Simulation summary

According to r2SCAN+rVV10, monoclinic Nb2IrTe6 (#12) has a mean interband ε″ (800–2500 nm) of 23. At the r2SCAN level, orthorhombic PtAu5 (#65) shows a mean interband ε″ (800–2500 nm) of 22. According to r2SCAN, Sc2Pd2Si3 (Cmcm) has a mean interband ε″ (800–2500 nm) of 26. According to r2SCAN, orthorhombic ThNbC2 (#62) has a mean interband ε″ (800–2500 nm) of 24. According to r2SCAN, orthorhombic Sc3RhC4 (#71) has a mean interband ε″ (800–2500 nm) of 11. According to r2SCAN, monoclinic Mg2Pd3Au4 (#12) has a mean interband ε″ (800–2500 nm) of 28. According to r2SCAN, orthorhombic VRhB3 (#63) has a mean interband ε″ (800–2500 nm) of 37. At the r2SCAN level, Fe3Ge (I4/mmm) shows a mean interband ε″ (800–2500 nm) of 23. At the r2SCAN level, tetragonal tin monophosphide (SnP) (#123) shows a mean interband ε″ (800–2500 nm) of 12. At the r2SCAN level, tetragonal NiRuIr2 (#123) shows a mean interband ε″ (800–2500 nm) of 85. At the r2SCAN+rVV10 level, hexagonal In2Nb3Se4S2 (#187) shows a mean interband ε″ (800–2500 nm) of 13. At the r2SCAN level, hexagonal Sr2Ca3Ga5Si5 (#187) shows a mean interband ε″ (800–2500 nm) of 14. According to r2SCAN, hexagonal Y2Ir9B6 (#191) has a mean interband ε″ (800–2500 nm) of 18. At the r2SCAN level, rhombohedral Ca4Mg3 (#148) shows a mean interband ε″ (800–2500 nm) of 24. At the r2SCAN level, monoclinic ordered Au3In0.5Al0.5 (#12) shows a mean interband ε″ (800–2500 nm) of 38. According to r2SCAN, tetragonal SrCa2YRh (#123) has a mean interband ε″ (800–2500 nm) of 28. According to r2SCAN, Mo2SiP (Imm2) has a mean interband ε″ (800–2500 nm) of 17. At the r2SCAN level, Co2NiPd (P4/nmm) shows a mean interband ε″ (800–2500 nm) of 49. At the r2SCAN level, Lu2MgGe2 (P4/mbm) shows a mean interband ε″ (800–2500 nm) of 18. At the r2SCAN level, tetragonal SrTcMnP2 (#119) shows a mean interband ε″ (800–2500 nm) of 18. At the r2SCAN level, hexagonal Sr3Ga2Al3 (#194) shows a mean interband ε″ (800–2500 nm) of 26. According to r2SCAN, orthorhombic YMo2SiC (#63) has a mean interband ε″ (800–2500 nm) of 37. At the r2SCAN level, Rh5Al2Si (Pbam) shows a mean interband ε″ (800–2500 nm) of 44. According to r2SCAN, tetragonal Hf2Pt (#139) has a mean interband ε″ (800–2500 nm) of 27. According to r2SCAN, orthorhombic Sc4NiSi8 (#25) has a mean interband ε″ (800–2500 nm) of 34. According to r2SCAN, monoclinic Sc5HfN5 (#12) has a mean interband ε″ (800–2500 nm) of 15. According to r2SCAN+rVV10, monoclinic La3SnO (#12) has a mean interband ε″ (800–2500 nm) of 26. According to r2SCAN, tetragonal HfTiPdCu (#99) has a mean interband ε″ (800–2500 nm) of 37. According to r2SCAN, tetragonal TaNi2Cu (#139) has a mean interband ε″ (800–2500 nm) of 30. At the r2SCAN level, Zr2Ir2Zn (Immm) shows a mean interband ε″ (800–2500 nm) of 35. At the r2SCAN level, monoclinic PdAu4 (#12) shows a mean interband ε″ (800–2500 nm) of 14. According to r2SCAN+rVV10, monoclinic La6Ir2Se3S (#12) has a mean interband ε″ (800–2500 nm) of 19.